DFT results

Task: estimate the GGA-PBEsol result for the (010) AgBr4H2Rb surface (I222, #23) (film thickness 8.1 Å).
Answer: VBM depth below vacuum 6.02 eV

Q: What does HISS give for a sheet of MnS2?
A: The VBM depth below vacuum is 6.31 eV.

Q: What does rev-vdW-DF2 give for a two-dimensional crystal of Se4Tl4Zr (C2/m, #12) (2-layer slab)?
A: The VBM depth below vacuum is 4.57 eV.

Q: What does HSEsol+SOC give for the (100) Ga2STe2 surface (Imm2, #44) (film thickness 10.3 Å)?
A: The VBM depth below vacuum is 5.94 eV.

Task: estimate the r2SCAN+rVV10 result for a sheet of NiS6F2 (C2/m) (1 layer) (remark: not the ground state).
Answer: VBM depth below vacuum 5.87 eV

Task: estimate the HSE result for the (11-20) surface of BaScIrO6 (P312) (10.6 Å film).
Answer: VBM depth below vacuum 6.32 eV

Task: estimate the N12-SX result for the (11-20) Cd2P2Ra surface (P-3m1, #164) (film thickness 11.0 Å).
Answer: VBM depth below vacuum 3.91 eV

Task: estimate the HSE result for a neutral sulfur vacancy (VS) (site 2 of 4) in a sheet of ScPS4 (scandium thiophosphate) (36-atom supercell) (remark: doubtful).
Answer: VBM depth below vacuum 6.57 eV

Q: What does r2SCAN+rVV10 give for a sheet of Mo2SeS3 (Pm) (1 layer) (remark: doubtful)?
A: The VBM depth below vacuum is 6.18 eV.

Task: estimate the SOGGA result for the (11-20) AsGa3In2Sb4 surface (R3m, #160) (film thickness 4.4 Å).
Answer: VBM depth below vacuum 4.86 eV

Q: What does r²SCAN give for the (100) Mg2O8V3 surface (C2/m, #12) (film thickness 4.9 Å)?
A: The VBM depth below vacuum is 2.89 eV.

Task: estimate the HISS result for the (100) F4KMoNaO2 surface (P4/nmm, #129) (film thickness 9.0 Å).
Answer: VBM depth below vacuum 8.80 eV

Task: estimate the r²SCAN result for the (110) surface of Ca2Nb2O7 (C2/m) (5.5 Å film).
Answer: VBM depth below vacuum 7.16 eV

Task: estimate the r2SCAN+rVV10 result for the (10-11) O3PtSr surface (R-3, #148) (film thickness 9.2 Å).
Answer: VBM depth below vacuum 5.10 eV

Task: estimate the GGA-PBEsol result for the (10-10) surface of In2S3 (R-3c) (5.7 Å film).
Answer: VBM depth below vacuum 6.47 eV

Task: estimate the MS0 result for a film with its surfaces parallel to the (110) planes of As2GaIn (with a thickness of about 8 Å).
Answer: VBM depth below vacuum 5.07 eV